Computed values

- tetragonal Ba₄LaSbTe₄ in No. 139: an independent-particle absorption spectrum (r2SCAN+rVV10, shifted to HSE06's gap) birefringence Δn at 589 nm 0.021, refractive index n (λ = 589 nm) 2.96, calculated absorption onset offset E_onset − Eg 0.01 eV